{"formula": "zinc blende Al0.75Sc0.25N with Ca on 8.33% of the cation sites and Hf on 8.33% of the cation sites", "case": "stress-free, one quasi-random Al28Sc12Hf4Ca4N48 cell", "xc": "r2SCAN", "remark": "not checked against measurements", "unit-cell dimension a [Å]": 4.614}
{"formula": "RuO2", "sg": "P42/mnm", "case": "interstitial N, most stable site, N takes a site of O and pushes that atom out, N next to 1 O, host O displaced off the lattice sites", "xc": "r2SCAN", "remark": "run without spin, though r2SCAN would give the crystal moments; rough, from a coarse k-mesh", "Ω_rel [Å^3]": 5.6}
{"formula": "amorphous gallium zinc oxide with an atomic Ga:Zn ratio of 2:1", "case": "O vacancy holding one H (charge 0; as H on metal; the missing O was bonded to 2 Ga and 2 Zn; nearest metals Zn at 1.9 Å, Ga at 2.0 Å, Zn at 2.4 Å, Ga at 2.4 Å and Zn at 3.4 Å)", "xc": "r2SCAN", "remark": "not checked against measurements; a learned potential made the glass; it may ionize in a larger cell; this form is never the stable one in HSE06", "square root of the second central moment of the full EPR spectrum due to In, Ga and H hyperfine interactions [mT]": 114.7, "residual In, Ga and H hyperfine-induced ESR width without the dominant nucleus (SD of the full spectrum about its centre) [mT]": 11.2, "effective fraction of the ~170-atom cell over which the spin is delocalised (participation ratio)": 0.038}
{"formula": "unsupported 6-cation-layer slab model of the rutile (P42/mnm) TiO2 (110) surface", "case": "2×1 cell, bare, 1 Ba on Ti sites and 1 O vacancy per 38 Å² cell, dopants in the middle layers", "xc": "r2SCAN on r2SCAN+rVV10 geometries", "remark": "not checked against measurements", "solution energy (taking up rock-salt BaO and giving off rutile TiO2) [eV per Ba]": 0.996, "doping-induced change in vacuum-level offset (absolute value) [eV]": 0.66}
{"formula": "single hydrogen atom at an oxygen vacancy site in amorphous In-Ga-Zn oxide, cation ratio In:Ga:Zn = 1:1:2", "case": "averaged over 3 sites with neighbourhood 2 In + 2 Zn", "xc": "HSE06", "remark": "a learned potential made the glass; not checked against measurements", "H incorporation energy per atom in the vacancy, referenced to H2 gas, charge +2 when empty and +1 when filled, Fermi level at the CBM (negative is favorable) [eV]": -0.93}
{"formula": "dimerized Si(100) (2×1) with a monolayer of H, one on each dimer atom", "case": "C atom (in C6H18N3V; bonded to 3 H and N; one of 6 alike) of the adsorbed product of the step Si-H* + V(NMe2)4 → Si-V(NMe2)3* + HNMe2, adsorption density 0.85 nm⁻²", "xc": "r2SCAN ΔSCF on r2SCAN+rVV10 geometries", "remark": "its lab check passed, but had no case like this; the product may have lower forms", "BE(C 1s) relative to E_vac of the surface prior to adsorption (single-line experimental calibration) [eV]": 290.61}
{"formula": "Li-for-W substitution in amorphous W50Si20N30", "case": "sample mean, one value per site", "xc": "RPBE on r2SCAN geometries", "remark": "not checked against measurements; a learned potential made the glass", "E_sub with μ_Li and μ_W set to the bulk elements [eV]": -0.19}
{"formula": "nickel disilicide", "sg": "Fm-3m", "case": "Ni-site Os, chemical-potential range limited by precipitation of the pure elements or by vacancies forming spontaneously, without other compounds as competing phases", "xc": "optB86b-vdW on r2SCAN geometries", "remark": "not checked against measurements", "dissolution energy of Os from bulk Os (Ni-rich) [eV]": -0.02, "dissolution energy of Os from bulk Os (Si-rich) [eV]": -1.00}
{"formula": "dissociation of adsorbed SiH2I2 into adsorbed SiH2I and adsorbed I on the Si-terminated (011) surface of IrSi (b < a < c setting) precovered with 19.1 Ir per nm²", "case": "surface cell area 1.57 nm²", "xc": "RPBE//rev-vdW-DF2", "remark": "not checked against measurements; it may split as it lands; the surface itself rearranges; an adsorbed state may be short-lived", "energy change of the surface reaction, each species adsorbed on its own [eV]": -1.80}
{"formula": "amorphous gallium zinc oxide with an atomic Ga:Zn ratio of 1:2", "case": "11 O atoms (those within 4 Å of the defect) at interstitial H (charge -1; as H on metal; nearest metals Zn at 1.6 Å, Zn at 1.7 Å, Ga at 2.5 Å, Zn at 2.9 Å and Zn at 2.9 Å)", "xc": "r2SCAN", "remark": "not checked against measurements; a learned potential made the glass; usually not the lowest form at this charge; includes a lasting rearrangement of the glass; without the cell's charged background, about 0.2 eV higher per unit of positive charge", "mean initial-state O 1s core-level shift (CLS) in binding energy vs. the same atoms without the defect [eV]": 0.03}
{"formula": "amorphous SiO2 with 4.1 Si-CH3 per nm²", "case": "one impact of a neutral 25 eV Kr atom, incident along the normal, aimed at a point 0.1 Å from the highest Si atom, on a line that passes 1.28 Å from H 1.7 Å above the top and 1.40 Å from C 0.8 Å above the top, slab at 0 K", "xc": "PBEsol on r2SCAN geometries", "remark": "not checked against measurements; one trajectory, not a mean; a learned potential made the glass; too near zero to tell its sign", "post-impact energy of the relaxed slab and all species leaving it, kinetic energy excluded, with respect to the original slab and the isolated projectile [eV]": 0.27}
{"formula": "Ru(0001), with a quarter layer of O in hcp hollows (2×2)", "case": "surface Ru atom (bonded to 9 Ru, and to C of the adsorbate; 1.1 Å below the adsorbate-free surface's top heavy atom) beside intact adsorbed CF, coverage 0.99 per nm²", "xc": "r2SCAN on r2SCAN+rVV10 geometries", "remark": "at best metastable, as a reacted form is lower", "initial-state Bader charge of Ru (no core hole) [e]": 0.13, "final-state Bader charge of Ru, including the core-hole charge [e]": -0.19}
{"formula": "In-Ga-Zn oxide (amorphous, 2:1:2 metal atomic ratio)", "case": "O atom (bonded to 1 In, 1 Ga and 1 Zn; 2.78 Å from the defect) at an O vacancy holding two H (charge 0; as two H on metals; the missing O was bonded to 2 In and 1 Zn; nearest metals Zn at 2.0 Å, In at 2.1 Å, Zn at 2.9 Å, In at 3.1 Å and Zn at 3.4 Å)", "xc": "HSE06 on r2SCAN geometries", "remark": "such values missed their lab check; a learned potential made the glass; includes a lasting rearrangement of the glass", "¹⁷O quadrupolar coupling constant C_Q [MHz]": 4.41}
{"formula": "elementary step HCHO* → CH2* + O* on F-covered Rh(111) with 11.9 preadsorbed F atoms per nm²", "case": "surface cell area 1.01 nm²", "xc": "RPBE//rev-vdW-DF2", "remark": "the barrier may be too high, as the path starts above the reactants' lowest state; the layer rearranges into a higher form than its reference, and a lower one may exist", "intrinsic activation energy of the surface step, from the adsorbed reactant [eV]": 3.64, "reverse barrier height, E_b,rev, from products at infinite separation on the surface [eV]": 2.34, "apparent activation barrier, referenced to the gas-phase reactant [eV]": 3.27, "change in apparent activation energy relative to the clean surface, both measured from the gas phase [eV]": 2.49}
{"formula": "rutile TiO2 with 2 Al for Ti and 1 Mo for Ti in 8 formula units", "case": "lowest arrangement found, stress-free, space group Imm2, the ideal rutile cell's axes a ≤ b", "xc": "LDA", "remark": "not checked against measurements; functionals give different space groups; the cell is polar, so this may be a frozen ferroelectric's response; undoped rutile TiO2 comes out much too soft; includes local shifts around the defects", "ionic polarization P_ion (nominal charges) [μC/cm²]": 7.7}
{"formula": "amorphous Ga-Zn oxide (Ga:Zn = 1:5)", "case": "nearest metal to an H on metal at interstitial H (charge -1)", "xc": "LAK ΔSCF on r2SCAN geometries", "remark": "not checked against measurements; a learned potential made the glass; without the cell's charged background, about 0.2 eV higher per unit of positive charge; some sites include a lasting rearrangement of the glass; most sites probably have a lower form", "ΔE_B(Zn 2p) relative to the Zn average in the defect-free film (mean of 26 sites where the atom is Zn) [eV]": 0.01, "Zn 2p XPS binding-energy shift from the element's average in the defect-free film (lowest of 26 sites occupied by Zn) [eV]": -0.46, "Zn 2p core-level shift (CLS) from the mean Zn 2p BE of the defect-free film, maximum across the 26 sites that are Zn [eV]": 0.49, "Zn 2p core-level binding energy shift relative to the Zn average in the defect-free film, averaged over the 23 sites bonded to 3 O and 1 H [eV]": 0.05, "Zn 2p core-level binding energy shift relative to the Zn average in the defect-free film, averaged over the 3 sites bonded to 4 O and 1 H [eV]": -0.35}
{"formula": "aqueous cleavage of the B-O bond of B(OH)2-OPO(OH)2 (a cluster model of borophosphosilicate glass) by H3PO4", "case": "1 M etchant, 3 more waters treated explicitly, associative channel", "xc": "LC-ωPBE-D3(BJ)/SMD//B3LYP-D4", "remark": "this method missed its lab check; the change with temperature is unreliable; a lower path may exist", "per-bond log10 TST rate (rate in s⁻¹) for 1 M etchant at T = 80 °C": 8.8, "per-bond log10 TST rate (rate in s⁻¹) for 1 M etchant at T = 160 °C": 7.5}
{"formula": "amorphous indium zinc oxide with an atomic In:Zn ratio of 1:1", "case": "In atom (bonded to 4 O; 3.79 Å from the defect) at an O vacancy holding two H (charge +2; as one H on metal and a hydroxyl; the missing O was bonded to 3 In and 1 Zn; nearest metals Zn at 1.8 Å, In at 2.2 Å, In at 2.3 Å, In at 2.8 Å and In at 3.0 Å)", "xc": "r2SCAN", "remark": "not checked against measurements; a learned potential made the glass; without the cell's charged background, about 0.2 eV higher per unit of positive charge; with the core hole its sign may differ", "initial-state indium 1s core-electron binding energy minus its mean value in the film without defects [eV]": -0.01, "initial-state indium 1s core-electron binding energy minus that of the same atom without the defect [eV]": -0.01}
{"formula": "m-zirconium(IV) oxide", "case": "Ta-Ca pair (Ta(Zr)–Ca(Zr)), charge -2, spin 1/2, about C1 symmetry, nucleus: O with 1 Ta at 2.03 Å and 2 Zr at 2.08 to 2.14 Å, 2.03 Å from the atom with the most spin", "xc": "PBEsol on HSE06 geometries", "isotropic hyperfine interaction with the oxygen-17 nucleus [MHz]": 3.21, "uniaxial hyperfine constant b of the oxygen-17 nucleus (A∥ = a + 2b) [MHz]": -2.06, "oxygen-17 quadrupole coupling constant (QCC) [MHz]": -1.55, "local spin population from Voronoi analysis [electrons]": 0.031}
{"formula": "cobalt metal", "sg": "P63/mmc", "case": "interstitial He, ferromagnetic state, another low-lying configuration, 4-fold Co-coordinated He, offset by 1.39 Å from the nearest ideal Co position", "xc": "RPBE", "remark": "not checked against measurements", "ΔE above the RPBE lowest-energy site, where He has 3 Co neighbors, excluding ZPE [eV]": 0.06}
{"formula": "Br at the coincidence interface of Cu(111) with N-terminated TiN(111)", "case": "one solute atom per 0.66 nm², matched at 4:3 surface cells, rotated by 30°, TiN strained by -2.4% and -2.4%", "xc": "RPBE", "remark": "not checked against measurements; an idealized interface, with no sites tried inside the TiN", "impurity segregation energy from substitutional solution in bulk copper, energetically most favourable site (negative if bound) [eV]": -0.29}
{"formula": "a-InGaZnO4 (low density, 5.53 g/cc)", "case": "O atom (bonded to 2 In and 2 Zn; 3.96 Å from the defect) at two interstitial H from a split H2 (charge 0; as one H on metal and a hydroxyl; the metals nearest to either H are Zn at 1.6 Å, Ga at 2.4 Å, Zn at 2.5 Å, Ga at 2.6 Å and Zn at 2.7 Å)", "xc": "LAK on r2SCAN geometries", "remark": "such values missed their lab check; a learned potential made the glass", "¹⁷O quadrupolar coupling constant C_Q [MHz]": 1.52}
{"formula": "SiH3Cl* → SiH2Cl* + H* on Si-terminated RhSi(011) (MnP type, b < a < c) with 15.2 F nm⁻² preadsorbed", "case": "surface cell area 1.58 nm²", "xc": "rev-vdW-DF2", "remark": "this method missed its lab check on clean surfaces' barriers; the layer has a lower arrangement that the search missed; the surface itself rearranges; counts from the reactant's rearranged layer; the top may be too high, as its layer is in a higher form than the reactant's; may include a further rebuilding of the surface; the layer is metastable; a lower path, on which other bonds change too, may exist; only an estimate, as no saddle converged; a reactant or product has no intact minimum; it binds differently on the clean surface", "change in apparent activation energy relative to the clean surface, both measured from the gas phase [eV]": 2.06}
{"formula": "Co_3 on TiN(111) where O fully occupies the sites of the next N layer and one O in three carries H", "case": "putative global minimum, unreacted with the surface", "xc": "r2SCAN+rVV10", "remark": "this method missed its lab check; rests on an intact structure that is metastable against reacting with the surface; an idealized termination", "cluster binding energy per atom vs. separated adatoms on the surface (positive = bound) [eV]": 0.68, "energy cost of splitting off one atom as an isolated adatom [eV]": 1.27, "E_bind per atom, free-atom reference (positive = stable) [eV]": 2.46}
{"formula": "Ni(111) with 1.2 Br per nm² on its terrace", "case": "etch step *NiBr + *Br → NiBr2(g) (the Ni is an adatom, and takes Br from the terrace), 0.83 nm² cell", "xc": "rev-vdW-DF2//r2SCAN+rVV10", "remark": "not checked against measurements; the open-shell product is less sure", "ΔE to the separated products [eV]": 3.21, "energy to desorb the gaseous product [eV]": 3.36}
{"formula": "dysprosium sesquioxide", "sg": "Ia-3", "case": "interstitial Ru", "xc": "HSE06", "remark": "a lower state may be missing; this method missed its lab check on levels", "FWHM at 300 K of the luminescence from hole capture by a centre of charge +1 [eV]": 0.76}
{"formula": "amorphous indium gallium oxide with an atomic In:Ga ratio of 3:1", "case": "In atom (bonded to 5 O; 3.84 Å from the defect) at interstitial H (charge -1; as a hydroxyl; nearest metals In at 2.4 Å, Ga at 2.6 Å, In at 2.6 Å, In at 2.7 Å and In at 2.8 Å)", "xc": "r2SCAN", "remark": "such values missed their lab check, which had only other elements; a learned potential made the glass; it may ionize in a larger cell; metals trap two of the electrons, and in HSE06 such forms are almost never as stable as charge +1", "¹¹⁵In NMR quadrupolar coupling parameter C_Q [MHz]": 206, "η_Q": 0.69}
{"formula": "BaTiO3 perovskite with 2 Er on Ti sites and 1 oxygen vacancy per 8 f.u.", "case": "stress-free P1 structure, lowest-energy arrangement identified", "xc": "DD-PBE0 on r2SCAN+rVV10 geometries", "remark": "not checked against measurements; 4f levels left out", "computed electronic band gap [eV]": 4.44}
{"formula": "H-covered Ge(001)-2×1", "case": "reaction H* + H* → H2(g) (recombinative desorption) at neighbouring atoms of two dimers in one row (Ge-H and Sn-H), 2.56 nm² surface cell", "xc": "transition-state theory on HSE06-D3(BJ)//r2SCAN+rVV10 with a ωB97M-V cluster correction", "remark": "r2SCAN+rVV10 missed its lab check on barriers", "log k (base 10, s⁻¹), 300 °C": -2.8, "log k (base 10, s⁻¹), 400 °C": -0.5, "log k (base 10, s⁻¹), 500 °C": 1.3}
{"formula": "gas-phase ligand transfer Co(acac)2 + SiH2I2 -> Co(acac)I + SiH2IOC(CH3)(CHC(CH3)(O))", "case": "acac: acetylacetonate", "xc": "ωB97X-D3(BJ)", "entropy of reaction at 298 K and 1 bar [J/(mol K)]": 18.7, "zero-point vibrational energy contribution to the heat of reaction [kJ mol⁻¹]": 3.8}
{"formula": "near-interface oxygen vacancy in the a-Al2O3/ZnO(11-20) stack", "case": "5.6 Å into the ZnO from interface 2, site bonded to 4 Zn", "xc": "HSE06", "remark": "one site in one model; this method missed its lab check", "defect transition level (+2/0) above E_V of ZnO [eV]": 1.65, "E_CBM(ZnO) − ε(+2/0) [eV]": 0.88, "defect level (+2/0) above E_V of a-Al2O3 [eV]": 2.21, "(+2/0) charge transition level below the CBM of amorphous Al2O3 [eV]": 3.23}
{"formula": "SiH3–OSiH3 + OH⁻ reaction in water (Si–O cleavage, cluster model of HSQ)", "case": "1 M etchant, 3 more waters treated explicitly, associative channel", "xc": "ωB97M-V/SMD//B3LYP-D4", "remark": "this method missed its lab check; the change with temperature is unreliable", "effective activation Gibbs energy at 80 °C (maximum rise above the lowest preceding minimum, reactants included) [kJ mol⁻¹]": 41.7, "per-bond log10 TST rate (rate in s⁻¹) for 1 M etchant at T = 80 °C": 6.7}